First-principles data

formula	symmetry	case	theory	remark	result
zircon (ZrSiO4)	-	substitutional P on the Si site, charge 0, spin 1/2, about Cs symmetry, nucleus: O with 1 Si at 1.61 Å and 2 Zr at 2.19 to 2.21 Å, 2.21 Å from the atom with the most spin, mean of 2 alike	DD-PBE0 on HSE06 geometries	this charge is never the stable one	isotropic ¹⁷O hyperfine coupling a 5.93 MHz; axial ¹⁷O hyperfine coupling b (A∥ = a + 2b) -1.82 MHz; net spin on the atom (in its Voronoi cell) 0.041 electrons
baddeleyite-type HfO2	-	substitutional F on the O site complexed with substitutional Lu on the Hf site, O sublattice position coordinated by 3 Hf atoms, mean separation 2.08 Å, total spin magnetization 0 μB (charge state 0), 1 μB (charge state -1)	HISS	depends on the cell's size; such values missed their lab check	relaxation energy (charge 0, from the geometry of charge -1) 1.16 eV; Huang Rhys factor (charge 0, from the geometry of charge -1) 29; effective phonon energy (charge 0, along the 0/-1 configuration coordinate) 34 meV; effective phonon energy (charge -1, along the 0/-1 configuration coordinate) 31 meV
zinc-blende BP	F-43m, cubic	substitutional Al on the B site, charge state q = 0	HSE06 (partly with r2SCAN force constants) + T-matrix	not checked against measurements	lowest resonant phonon-scattering frequency (sharp or broad, from the scattering phase shifts) 6.1 THz
HfC	Fm-3m, cubic	Zr diffusing by the vacancy mechanism, replacing hafnium, with a hafnium-site vacancy as its partner	PBEsol on r2SCAN geometries	the same calculation in r2SCAN missed its lab check; a lower path may be missing	activation energy of diffusion at a fixed vacancy concentration 4.82 eV
gaseous SbH2(NHMe)	-	name: dihydrido(methylamido)antimony	binary-encounter-Bethe (BEB) theory on G0W0 levels//ωB97X-D3(BJ)	not checked against measurements	total electron-impact ionization cross section at 70 eV 11.4 Å²; total electron-impact ionization cross section at 100 eV 10.7 Å²; total electron-impact ionization cross section at 200 eV 8.15 Å²; total electron-impact ionization cross section at 500 eV 4.63 Å²; total electron-impact ionization cross section at 1000 eV 2.76 Å²
GaP (F-43m) with Cd replacing 3.12% of the Ga atoms (7.7×10²⁰ cm⁻³)	-	periodically repeated neutral dopants, lattice constants fixed at the undoped r2SCAN values	r2SCAN meta-GGA	not checked against measurements	mean linear lattice strain if the cell were freed 0.220 %; linear lattice strain per dopant density 2.85 Å³; calculated change in the band gap from the dopants' lattice strain alone 0.011 eV
amorphous H12Si108 (a-Si:H, 10 at.% H)	-	reaction Si-H + NH3 → Si-NH2 + H2 of one molecule with one Si-H bond, for a typical Si–H bond of 1.5 Å, d(Si–H) = 1.50 Å and d(Si–Si) = 2.35, 2.36, 2.36 Å at the attacked Si, departing H coordinated to 1 Si	rev-vdW-DF2 on r2SCAN+rVV10 geometries	not checked against measurements; a learned potential made the glass; some cells of the glass have a lower form	energy of the molecule beside the bond before it reacts (relative to the free gas and the empty glass) 1.17 eV
bare AlN(10-10)	-	band of the rock of CH3 bonded to Si (mixed with the rock of CH3 bonded to Al and Si; the 2nd highest in wavenumber of 3 such; 2 modes per cell) at the reacting site after the step SiMe3(NMe2) → SiMe3* + NMe2*, A_cell = 0.9 nm²	r2SCAN+rVV10	not checked against measurements; the product may have lower forms	infrared intensity (per cell, field normal to the surface) 0.7 km/mol